DFT results

tetragonal SnGe2Si5 in P-42m was studied in LDA, where its volume equals 21.9 Å³ per atom.
Within r2SCAN+rVV10, hexagonal potassium chromite (11-20) in P6_3/mmc (4.6 Å thick film) (remark: not the ground state) is found to have an ionization energy of 2.15 eV.
tetragonal NaAgIn2Te4 (100) in I-42m (6.4 Å thick film) was studied in r2SCAN+rVV10, where its electron affinity equals 4.00 eV.
Fe2PtAl3 in P4/mmm was studied in r2SCAN (remark: doubtful: it includes the strain energy of another functional's geometry), where its heat of formation equals -0.47 eV per atom.
Within r2SCAN, neutral hydrogen in an interstitial position (H(i)) in rhombohedral Y8SbAs3Te4 in R-3m (supercell size: 32 atoms) is found to have a density of electronic states g(E) within roughly 0.4 eV on either side of the Fermi level of 0.344 states/eV per atom.
Iodine at the tellurium position (I(Te)) (site 3 of 3) in trigonal ZrMoSeTe3 in P3m1 (substitution level 1/12) was studied in rVV10, where its substitution energy equals -0.86 eV.
monoclinic Sr2SO5 in C2 was studied in r2SCAN, where its effective mass of electrons equals 1.37 m_e.
Within PBEsol, a slab cut parallel to the (11-20) plane of LaHg2 (thickness ≈ 8 Å, Cd substituted for the outermost Hg) is found to have an average nearest-neighbor distance ⟨dNN⟩ of 3.031 Å, a vertical height h between the lowest and highest atoms of 5.256 Å and a nearest-neighbour separation between a substitutional atom and the host film of 2.983 Å.
cubic Cu4ICl3 in P-43m was studied in r2SCAN, where its heat of formation equals -0.48 eV per atom.
Within PBEsol, tetragonal SrTaIr2Al (100) in I-4m2 (8.4 Å thick film) is found to have a work function φ of 3.73 eV.
orthorhombic Ag3TeSe4 (010) in Pmn2_1 (14.5 Å thick film) was studied in HSE06 (remark: doubtful: it includes the strain energy of another functional's geometry), where its specific surface energy equals 0.09 J m-2.
hexagonal Rb2NaP (10-10) in P6_3/mmc (4.6 Å thick film) was studied in HSE06, where its ionization energy equals 1.76 eV.
orthorhombic RbH2SeI in Pmma was studied in mTASK, where its calculated largest energy gap near the Fermi level equals 6.033 eV and its calculated gap between the highest occupied and lowest unoccupied levels equals 6.033 eV.
Within PBEsol, tetragonal Sc5Co4Ga (101) in P4/mmm (9.2 Å thick film) is found to have a specific surface energy of 2.13 J m-2.
Within r2SCAN, the (10-10) surface of ReB2-type WB2 in P63/mmc (7.6 Å film) is found to have an average nearest-neighbor distance ⟨dNN⟩ of 1.890 Å, a film thickness (nucleus to nucleus) of 5.531 Å and a shortest nearest-neighbor distance of 1.667 Å.
Within r2SCAN, silver at the cadmium position (Ag(Cd)) (site 1 of 2) in monoclinic Mg2CdZnO4 in Pm (substitution level 1/4) is found to have a total magnetization of the cell of 1 μB and a highest spin magnetic moment among all atomic sites of 0.328 μB.
Ruthenium at the indium position (Ru(In)) in rock-salt indium(II) selenide in Fm-3m (substitution level 1/16) was studied in r2SCAN, where its cell parameter a equals 5.827 Å, its mean dopant–neighbour distance over the 6 closest atoms equals 2.563 Å and its relative change in mean atomic volume equals -1.927 %.
Within HISS, hexagonal Mn2AsSb (11-20) in P-6m2 (7.5 Å thick film) is found to have a magnetization M of 2.00 μ_B/atom.
trigonal strontium metatantalate (11-20) in P-31m (10.6 Å thick film) was studied in r2SCAN+rVV10, where its ionization energy equals 8.02 eV.
Selenium at the phosphorus position (Se(P)) in monoclinic ZnGePAs in Cc (substitution level 1/8) was studied in HSE06, where its calculated largest energy gap near the Fermi level equals 1.249 eV and its calculated gap between the highest occupied and lowest unoccupied levels equals 0.000 eV.
Within MACE-MPA-0 (machine-learned potential), tetragonal SrFe2P2 in I4/mmm is found to have a volume of 16.5 Å³ per atom.
orthorhombic Fe2CoNi3 (010) in Cmmm (5.2 Å thick film) was studied in r2SCAN+rVV10 (remark: doubtful), where its spin polarisation in the vicinity of the Fermi level equals -72.70 %.
Within r2SCAN, the (001) surface of Ti2AlO5 in Cmcm (9.7 Å film) is found to have a density of electronic states g(E) within roughly 0.2 eV on either side of the Fermi level of 0.471 states/eV per atom.
A neutral hafnium vacancy (V(Hf)) in rhombohedral Hf2Ti2C3N in R-3m (supercell size: 32 atoms) was studied in PBEsol, where its density of electronic states g(E) within roughly 0.4 eV on either side of the Fermi level equals 0.276 states/eV per atom.
Within PET-MAD-S 1.6 (machine-learned potential), Hf4NbMoN6 in Amm2 is found to have a volume of 11.0 Å³ per atom.
Within HSE06, tetragonal ScPd7Ga2 in I4/mmm (remark: doubtful: it includes the strain energy of another functional's geometry) is found to have a heat of formation of -0.86 eV per atom.
orthorhombic HfZrNi2Ge2 in Pmn2_1 was studied in PBEsol, where its calculated band-gap energy equals 0.00 eV.
A neutral Ag-on-Pt antisite in PtPdAgGa in P4mm (32-atom cell, from the pure elements) was studied in MS-PBEl (remark: doubtful: it includes the strain energy of another functional's geometry), where its energy of formation equals 0.79 eV.
Within vdW-DF-cx, KTlTe2 in I4/mcm is found to have a G_VRH of 13.79 GPa, a polycrystalline Young's modulus (Hill) of 34.05 GPa, an elastic stiffness c11 of 34.50 GPa, an elastic stiffness c12 of 15.55 GPa, an elastic stiffness c13 of 11.78 GPa and an elastic stiffness c33 of 46.00 GPa.
Within vdW-DF-cx, the (001) surface of Ca3Pt4Ga2 in C2/m (16.9 Å film) (remark: doubtful: it includes the strain energy of another functional's geometry) is found to have a specific surface energy of 1.26 J m-2.
Vanadium at the cobalt position in cubic Mn2CoGa in F-43m (substitution level 1/8) was studied in r2SCAN (remark: doubtful), where its total magnetization of the cell equals 60.01 μB and its highest spin magnetic moment among all atomic sites equals 3.700 μB.
Within MS1, orthorhombic Mg4HgSeTe4 in Imm2 is found to have a volume of 32.9 Å³ per atom.